Computed values

## TaRhCoZn [I-4m2], (100) surface, 6.0 Å film
PET-OMat-S (machine-learned potential) results
surface energy per unit area: 2.2 J m-2

## Pb3CdSeTe3 [Cm], (010) surface, 8.8 Å film
HSE06 results
surface energy per unit area: 0.2 J m-2

## Pd3Cu2In [#65], (010) surface, 12.3 Å thick film
PBEsol results
surface energy per unit area: 1.4 J m-2

## Rh3Zn2Sb [#164], (11-20) surface, 8.7 Å thick film
WC results
remark: doubtful: it includes the strain energy of another functional's geometry
surface energy per unit area: 1.6 J m-2

## SrCa2Cu9 [#12], (100) surface, 12.6 Å thick film
PET-MAD-S 1.6 (machine-learned potential) results
surface energy per unit area: 1.0 J m-2

## CsSrBi [P4/nmm], (100) surface, 11.4 Å film
SCAN+rVV10 results
remark: doubtful: it includes the strain energy of another functional's geometry
surface energy per unit area: 0.4 J m-2

## Ti4AuC2As [#187], (11-20) surface, 6.2 Å thick film
r2SCAN results
surface energy per unit area: 2.1 J m-2

## WTiO4 [#26], (110) surface, 7.2 Å thick film
LDA results
remark: doubtful: it includes the strain energy of another functional's geometry
surface energy per unit area: 0.9 J m-2

## Mg2Hf2Ti [I4/mmm], (110) surface, 6.4 Å film
HSE06 results
remark: doubtful: it includes the strain energy of another functional's geometry
surface energy per unit area: 1.5 J m-2

## B2 LaAg, (110) surface, 13.3 Å thick film
r2SCAN results
surface energy per unit area: 0.8 J m-2

## Au5Ag2Al [#55], (100) surface, 11.2 Å thick film
HSE06 results
remark: doubtful: it includes the strain energy of another functional's geometry
surface energy per unit area: 0.9 J m-2

## HfCrFeAl [F-43m], (110) surface, 6.5 Å film
mBEEF results
remark: doubtful: it includes the strain energy of another functional's geometry
surface energy per unit area: 2.3 J m-2

## scheelite-type ScVO4 [#88], (001) surface, 10.6 Å thick film
LDA results
remark: doubtful: it includes the strain energy of another functional's geometry
surface energy per unit area: 0.9 J m-2

## BaSrTe2 [#160], (11-20) surface, 7.0 Å thick film
PBEsol+D3(BJ) results
remark: doubtful: it includes the strain energy of another functional's geometry
surface energy per unit area: 0.8 J m-2

## CaNiSi2 [#63], (001) surface, 5.8 Å thick film
SevenNet-l3i5 (machine-learned potential) results
surface energy per unit area: 1.1 J m-2

## Mg2Si [#62], (001) surface, 16.0 Å thick film
r2SCAN+D4 results
remark: doubtful: it includes the strain energy of another functional's geometry
surface energy per unit area: 0.9 J m-2

## TaCo2NiSi5 [#156], (11-20) surface, 7.6 Å thick film
PET-OMat-S (machine-learned potential) results
surface energy per unit area: 1.8 J m-2

## HfMnO4 [#13], (010) surface, 10.3 Å thick film
r2SCAN results
remark: not the ground state
surface energy per unit area: 1.1 J m-2

## linzhiite (FeSi2), (110) surface, 7.6 Å thick film
PBEsol results
surface energy per unit area: 2.0 J m-2

## Zr2Sn [#194], (10-10) surface, 8.7 Å thick film
r2SCAN+D3(BJ)-ATM results
surface energy per unit area: 1.9 J m-2

## Ru2Co [#187], (11-20) surface, 6.6 Å thick film
PET-OMat-S (machine-learned potential) results
surface energy per unit area: 2.9 J m-2

## Ba2Zr3O8 [#12], (110) surface, 5.7 Å thick film
rigid-ion Morse (force field) results
surface energy per unit area: 1.2 J m-2

## Pt4Pd4Zn [#139], (110) surface, 5.8 Å thick film
PET-OMAD-S (machine-learned potential) results
surface energy per unit area: 1.8 J m-2

## InSb [#136], (001) surface, 11.6 Å thick film
GAM results
remark: doubtful: it includes the strain energy of another functional's geometry
surface energy per unit area: 0.3 J m-2